Computed values

- SiOₓ glass (x = 1.5, simulated as Si44O66), one triplet O2 molecule, lowest-energy solute site in one amorphous cell, centred 2.82 Å from the nearest atom of the solute-free host, minimum solute–host separation r(O–O) = 2.83 Å: rev-vdW-DF2 on r2SCAN+rVV10 geometries (remark: not checked against measurements; the glass is a bond-switching model; the search can miss sites where the gas takes an electron or reacts) ΔE_sol (free gas → dissolved state, negative if exothermic) -0.27 eV
- interstitial Rh in amorphous Ta4N5, relaxed from the largest voids, site-averaged: r²SCAN (remark: not checked against measurements; a learned potential made the glass; an estimate, as the glass settled further at some sites; the glass settled further at some sites) formation energy in the Rh-rich limit (bulk Rh reference) 0.31 eV
- PtAl2 (Fm-3m), Hf on Al's site: PBEsol on r2SCAN geometries (remark: not checked against measurements) heat of solution of hafnium (references: bulk Hf and bulk Al) 0.43 eV
- non-crystalline TiSi2O6, one Kr atom, deepest energy well in a single cell, centered 3.05 Å from the closest atom of the undisturbed matrix, with a closest contact of 3.16 Å between Kr and O: PBE0-D3(BJ) on r2SCAN+rVV10 geometries (remark: not checked against measurements; a learned potential made the glass) ΔE_sol (free gas → dissolved state, negative if exothermic) -0.26 eV